Computed values

r2SCAN run on Ag6V2O5(AsO4)2 (space group C2/c) finished: mean on site force constant (Ag) = 60 N/m, mean on site force constant (V) = 609 N/m, mean on site force constant (As) = 718 N/m, mean on site force constant (O) = 231 N/m
r2SCAN run on SrNbF7 (space group P2_1/m) finished: mean on site force constant (Sr) = 96 N/m, mean on site force constant (Nb) = 698 N/m, mean on site force constant (F) = 143 N/m
r²SCAN+rVV10 run on Ag3Bi3MnSe8 (space group R-3m) finished: mean on site force constant (Ag) = 44 N/m, mean on site force constant (Bi) = 79 N/m, mean on site force constant (Mn) = 107 N/m, mean on site force constant (Se) = 69 N/m
r²SCAN+rVV10 run on Sc2GeTe4 (space group C2/m) finished: mean on site force constant (Sc) = 93 N/m, mean on site force constant (Ge) = 40 N/m, mean on site force constant (Te) = 82 N/m
r2SCAN run on inverse perovskite Sm3InN finished: mean on site force constant (Sm) = 110 N/m, mean on site force constant (In) = 66 N/m, mean on site force constant (N) = 119 N/m
r²SCAN+rVV10 run on CuC2S2O6F6 (space group P-1) finished: mean on site force constant (Cu) = 193 N/m, mean on site force constant (C) = 765 N/m, mean on site force constant (S) = 1207 N/m, mean on site force constant (O) = 383 N/m, mean on site force constant (F) = 283 N/m
r²SCAN+U run on ZnMn2GaO6 (space group P1) finished: mean on site force constant (Zn) = 151 N/m, mean on site force constant (Mn) = 358 N/m, mean on site force constant (Ga) = 267 N/m, mean on site force constant (O) = 212 N/m
r2SCAN run on MgBeO2 (space group Pna2_1) finished: mean on site force constant (Mg) = 229 N/m, mean on site force constant (Be) = 240 N/m, mean on site force constant (O) = 262 N/m
r2SCAN run on B20 MnSi (space group P213) finished: mean on site force constant (Mn) = 208 N/m, mean on site force constant (Si) = 166 N/m
r2SCAN run on Ca2CuZn2P3 (space group P63/mmc) finished: mean on site force constant (Ca) = 80 N/m, mean on site force constant (Cu) = 98 N/m, mean on site force constant (Zn) = 86 N/m, mean on site force constant (P) = 140 N/m
r2SCAN run on Mo5B3 (space group I4/mcm) finished: mean on site force constant (Mo) = 257 N/m, mean on site force constant (B) = 170 N/m
r2SCAN run on W5N6 (space group P63/mcm) finished: mean on site force constant (W) = 533 N/m, mean on site force constant (N) = 292 N/m
r2SCAN run on BiScS3 (space group R3c) finished: mean on site force constant (Bi) = 92 N/m, mean on site force constant (Sc) = 116 N/m, mean on site force constant (S) = 95 N/m
r²SCAN+U run on double perovskite Nd2CoMnO6 finished: mean on site force constant (Nd) = 199 N/m, mean on site force constant (Co) = 208 N/m, mean on site force constant (Mn) = 450 N/m, mean on site force constant (O) = 177 N/m
r2SCAN run on ZrVGe (space group I4/mmm) finished: mean on site force constant (Zr) = 184 N/m, mean on site force constant (V) = 157 N/m, mean on site force constant (Ge) = 186 N/m
r²SCAN+rVV10 run on MnPS3 (space group R-3) finished: mean on site force constant (Mn) = 67 N/m, mean on site force constant (P) = 379 N/m, mean on site force constant (S) = 152 N/m